First-principles data

At the PET-OMat-S (machine-learned potential) level, Ga3AlN2As2 (space group R3m) shows a lowest optical phonon at the zone centre (negative if imaginary) of 52.39 cm⁻¹.
At the HSE06 hybrid DFT level, CdPbF6 (space group R-3) (remark: doubtful: it relaxed to a cell whose proportions differ from the given one's by over 8%) shows a lowest optical phonon at the zone centre (negative if imaginary) of 69.75 cm⁻¹.
At the HSE06 hybrid DFT level, Ca2Ni3As (space group R-3m) (lattice parameters set to Ca2Rh3As values) shows a lowest optical phonon at the zone centre (negative if imaginary) of 77.64 cm⁻¹.
At the PET-OMAD-S (machine-learned potential) level, WMoPt2 (space group P4/mmm) shows a lowest optical phonon at the zone centre (negative if imaginary) of 84.48 cm⁻¹.
According to SevenNet-0 (machine-learned potential), V4ZnC2Sb (space group P-6m2) has a lowest optical phonon at the zone centre (negative if imaginary) of 65.04 cm⁻¹.
At the HSE06 hybrid DFT level, PbHOBr (space group P6_3mc) shows a lowest optical phonon at the zone centre (negative if imaginary) of 26.99 cm⁻¹.
According to PET-OMat-S (machine-learned potential), V2AlZn5 (space group C222) has a lowest optical phonon at the zone centre (negative if imaginary) of 79.91 cm⁻¹.
According to PET-OMAD-S (machine-learned potential), HfZr3Cu2 (space group P4mm) has a lowest optical phonon at the zone centre (negative if imaginary) of 68.38 cm⁻¹.
At the r²SCAN+D3(BJ)-ATM level, NaRhS2 (space group R-3m) shows a lowest optical phonon at the zone centre (negative if imaginary) of 141.6 cm⁻¹, a mean electronic relative permittivity of 9.639 and a long-wavelength refractive index (mean over directions) of 3.105.
According to PET-OMat-S (machine-learned potential), RuNi2Cu (space group P-6m2) (biaxial ε∥ = +0.5%, (11-20) plane) has a lowest optical phonon at the zone centre (negative if imaginary) of 89.50 cm⁻¹.
According to vdW-DF3-opt2, rocksalt indium monoselenide (biaxial ε∥ = +0.75%, (001) plane) has a lowest optical phonon at the zone centre (negative if imaginary) of 84.24 cm⁻¹.
According to HSE06 hybrid DFT, YNiCdSi2 (space group I-4m2) has a lowest optical phonon at the zone centre (negative if imaginary) of 103.0 cm⁻¹.
At the HSE06+D3(BJ) level, SiSTe (space group R-3m) (ε_biax = +1.5% in the (0001) plane, all other strains zero) shows a lowest optical phonon at the zone centre (negative if imaginary) of 29.11 cm⁻¹.
According to r2SCAN meta-GGA, Re5Ga (space group Cmmm) (+3% biaxial strain in the (100) plane) has a lowest optical phonon at the zone centre (negative if imaginary) of 48.77 cm⁻¹.
At the DFT (PBEsol) level, Na2Cu2ZrS4 (space group C2/m) shows a lowest optical phonon at the zone centre (negative if imaginary) of 74.65 cm⁻¹.
At the HSE06 hybrid DFT level, HgGa2SeTe3 (space group P1) shows a lowest optical phonon at the zone centre (negative if imaginary) of 41.65 cm⁻¹.